Simulation summary

When a surface Hf atom (bonded to 6 O, and to O of the adsorbate; 1.3 Å below the adsorbate-free surface's top heavy atom) beside intact adsorbed H2O on pristine (-111) facet of m-HfO2 (at a coverage of 0.76/nm²) is calculated with r2SCAN on r2SCAN+rVV10 geometries (remark: at best metastable, as a reacted form is lower), the Q_Bader of Hf (ground state) is 2.65 e and the final-state Bader charge of Hf, including the core-hole charge is 2.79 e.